compound & space group & system & functional & remark & result \\
\hline
cristobalite-like GeSe2 & I-42d, tetragonal & Ge-site Cr (Cr_{Ge}) & HSE06 hybrid DFT & this method missed its lab check & minimum stable charge q_min -2 e \\
perovskite cell of 4 SrTiO3 units with 1 of its titanium atoms replaced by zirconium & - & (110) epilayer with 0% biaxial strain, sp. gr. P1 & DFT-LDA & not checked against measurements; for one orientation of the dopants & strain energy E_strain relative to the zero-stress cell 4.5 meV per formula unit; in-plane stress (σ_xx + σ_yy)/2 (tensile positive) -0.9 GPa \\
zinc-blende GaAs & F-43m, cubic & Ga-site Cr (Cr_{Ga}), M_tot = 3 μ_B at q = 0, M_tot = 4 μ_B at q = -1 & r2SCAN + one-dimensional multiphonon theory with HSE06 coupling & from an extrapolated curve; other routes probably dominate; such values missed their lab check badly, and real capture can be far faster & electron capture cross-section σ_n at 300 K via direct multiphonon emission, defect charge q = 0 before capture 5e-20 cm²; σ_p(T = 300 K) for direct multiphonon capture of a hole at a defect of charge -1 6.3e-22 cm² \\
Ir & Fm-3m, cubic & Os_Ir at the (111) CTB & PBEsol on r2SCAN geometries & not checked against measurements & E_seg at the site nearest the fault plane, negative for binding -0.034 eV \\
Mo((CH3)3CN)(NH3) adsorbed on Mo/N-terminated β-Mo2N(001) & - & - & r2SCAN+rVV10//rev-vdW-DF2 & the same calculation in rev-vdW-DF2 missed its lab check & E_f (vs. Mo(s), CH4(g), NH3(g), H2(g)) 2.09 eV \\
a-Al2O3 with an OH site density of 7.2 sites/nm² & - & MoCl5 adsorbed on a full inhibitor layer of acetylacetone (enol) (bound by Hacac + OH* → C5H7O2* + H2O; 3.6 per nm²), less one molecule per cell,, in-plane cell area 1.11 nm² & transition-state theory on r2SCAN+rVV10 & not checked against measurements; a better pose may have been missed; one patch of a glass that a learned potential made; the adsorbed precursor has a lower state, perhaps behind a barrier; the slab has a lower form; with estimated vibrations & Arrhenius desorption activation energy of the intact molecule at 400 °C 0.60 eV; log10 of the pre-exponential factor for molecular desorption in s⁻¹ at 400 °C 16.5; log10 of the first-order rate constant for molecular desorption in s⁻¹ at 250 °C 10.7; log10 of the first-order rate constant for molecular desorption in s⁻¹ at 400 °C 12.0; log10 of the first-order rate constant for molecular desorption in s⁻¹ at 550 °C 12.8 \\
wurtzite AlN with La on 8.33% of the cation sites & - & stress-free, one quasi-random Al44La4N48 cell & DFT-LDA & the same calculation in r2SCAN+rVV10 missed its lab check & ε_xx^∞ (x ⊥ c) 5.02; ε_∞ parallel to c 5.19 \\
gas-phase reaction Al(CH3CH2CH2CH2)(CH3)2 → AlH(CH3)2 + CH3CH2CHCH2 & - & - & PBE0-D3(BJ) & the same calculation in ωB97M-V missed its lab check & Δ_rH(298 K) 129.0 kJ/mol; entropy change of the reaction at 298 K and 1 bar 175 J/(mol K) \\
nitrogen vacancy near the interface of silicon (111) with Si3N4 & - & site in the amorphous Si3N4 film, 2.9 Å off interface 2, CN = 3 (Si) & TASK & one site in one model; one charge is only metastable; includes a wider rearrangement of the stack; the same calculation in HSE06 missed its lab check & +1/-1 CTL with respect to the VBM of Si -0.24 eV; 0/-1 CTL with respect to the VBM of Si -1.45 eV \\
Zn(C2H5)(hfac) on Ru(0001) & - & hfac: hexafluoroacetylacetonate & rev-vdW-DF2 & this method missed its lab check & surface binding energy of the adsorbate, E_b (negative if bound) -2.95 eV; energy of formation from Zn(s), CH4(g), H2O(g), HF(g) and H2(g) 8.32 eV \\
the reaction H2O* → OH* + H* on Rh(111) precovered with 7.9 O per nm² & - & 1.01 nm² cell & RPBE//rev-vdW-DF2 & the layer rearranges into a higher form than its reference, and a lower one may exist; the barrier may be too high, as the path starts above the reactants' lowest state; the search may have missed a lower arrangement of the layer & activation barrier relative to the adsorbed reactant 2.12 eV; activation energy of the reverse reaction from the separately adsorbed products 0.90 eV \\
Al3Sc & Pm-3m & free-standing 1.3 nm thick (110) film, 9 atomic layers, both faces Al-terminated, 300 K, current along [001] & PBEsol on rescaled r2SCAN geometries & not checked against measurements & ballistic Landauer conductance per width 10.5 G₀/nm; ballistic conductance per unit area 0.625 ×10¹⁵ S/m²; ballistic conductance per unit area normalised by its bulk value 1.07; electrical conductivity normalized to the bulk value for the same constant relaxation time 0.812 \\
SiH2OCH3(a) → CH3O(a) + SiH2(a) at the Si-terminated NbSi2(10-12) surface & - & - & harmonic transition-state theory on r2SCAN+rVV10//rev-vdW-DF2 & the same calculation in rev-vdW-DF2 missed its lab check on barriers & log10 k_b (s⁻¹ per site, unit coverages) at 300 °C 8.1 \\
the aqueous cleavage of the Si-Si bond of SiH3-SiH3 (a cluster model of silicon) by OH⁻ & - & 3 further explicit waters, etchant at 1 mol/L, associative path & ωB97M-V/SMD//B3LYP-D4 & this method missed its lab check & gas-phase electronic component of the free-energy barrier at 25 °C -68.0 kJ/mol; implicit-solvent correction to the activation free energy at 25 °C 54.2 kJ/mol; ΔZPE term of the free-energy barrier ΔG‡ at 25 °C 12.8 kJ/mol; thermal enthalpy term ΔH‡_therm of the Gibbs energy of activation at 25 °C -3.3 kJ/mol; −TΔS contribution to ΔG‡ at 25 °C 54.7 kJ/mol \\
the Al adatom on Al-terminated D022 Al3Hf(112) & - & top atoms shifted to the lowest form found in the cut's own cell & r2SCAN meta-GGA & not checked against measurements; uses lower magnetic states in which it wasn't relaxed & effective formation energy at 300 °C relative to the stoichiometric bulk crystal 0.54 eV \\
clean TiN(100) & - & reaction [C4H7O]* + MoF6 → F* + [C4H7O]MoF5* at a full inhibitor layer of butanal (bound by butanal → C4H7O* + ½ H2; 5.6 per nm²), 1.78 nm² slab cell, gas phase at 10 Pa & transition-state theory on optB88-vdW//r2SCAN+rVV10 & not checked against measurements; from a constrained structure, not a true saddle; the adsorbed precursor is ionized, so this holds only at about one per cell; the top may be a constrained point on the way into the layer; with estimated vibrations & log10 of the forward rate constant from the adsorbed state (s⁻¹) at 400 °C 2.5 \\
wurtzite AlN with Hf on 12.5% of the cation sites and compensating vacancies on 4.17% of the cation sites & - & stress-free, one quasi-random Al40Hf6N48 cell & r2SCAN meta-GGA & - & longitudinal wave velocity along the c axis at constant electric displacement 8.33 km/s \\
Al0.25Ga0.75N/GaN(0001) with the Al0.25Ga0.75N coherently strained to the substrate & - & interstitial H (charge -1; 2.3 Å into the Al0.25Ga0.75N from the interface at the Ga face (0001) of GaN; nearest its centre are H at 0.0 Å, Ga at 1.8 Å and Ga at 1.8 Å) in a stack & PBEsol on HSE06 geometries & atoms' shifts narrowly missed their lab check; one small model of the interface; the alloy is an ordered stand-in & defect-induced Al 2p core-level binding-energy shift without final-state effects, for an individual atom 3.8 Å from the defect centre -0.48 eV \\
gas-phase reaction Cu(nacnac)(OH2) → Cu(nacnac) + H2O & - & nacnac: N,N'-dimethyl-2,4-pentanediiminato & r2SCAN-D4//PBE0-D3(BJ) & this method missed its lab check & reaction enthalpy for bond cleavage at 298 K 30.7 kJ/mol \\
amorphous In-Ga-Zn-O (In:Ga:Zn = 1:1:2) & - & O atom (bonded to 2 In and 3 Zn; to 2 In and 2 Zn without the defect; 3.77 Å from the defect) at interstitial H (charge -1; as H on metal; nearest metals Zn at 1.5 Å, In at 2.0 Å, In at 3.3 Å, Zn at 3.6 Å and In at 3.7 Å) & HSE06 on r2SCAN geometries & such values missed their lab check; a learned potential made the glass; usually not the lowest form at this charge; includes a lasting rearrangement of the glass & ¹⁷O quadrupolar coupling constant C_Q 3.62 MHz \\
the gas-phase reaction P(NMe2)3 → PH(NMe2)2 + MeN=CH2 & - & - & transition-state theory on ωB97M(2)//PBE0-D3(BJ) & not checked against measurements & log10 of the high-pressure-limit rate constant in s⁻¹ at 200 °C -16.7; log10 of the high-pressure-limit rate constant in s⁻¹ at 300 °C -11.4; log10 of the high-pressure-limit rate constant in s⁻¹ at 400 °C -7.6 \\
gas-phase dissociation AlCl2(OEt) → AlCl(OEt) + Cl & - & - & B2GP-PLYP-D3(BJ)//ωB97X-D3(BJ) & not checked against measurements & energy required to break the bond at T = 0 K 4.97 eV \\
4H-SiC & P63mc & Cd on C's site, on the 2b site with 4 Si neighbours at a mean 1.88 Å & r2SCAN meta-GGA & - & nearest-neighbour Cd–Si distance, charge state +4 2.38 Å; off-center distance of the Cd dopant, charge state +4 0.12 Å; nearest-neighbour Cd–Si distance, charge state +3 2.32 Å; off-center distance of the Cd dopant, charge state +3 0.14 Å; nearest-neighbour Cd–Si distance, charge state -1 2.24 Å; off-center distance of the Cd dopant, charge state -1 0.05 Å \\
the gas-phase dissociation OsOF3 → OsOF2 + F & - & - & r2SCAN-D4//ωB97X-D3(BJ) & not checked against measurements & energy required to break the bond at T = 0 K 4.04 eV \\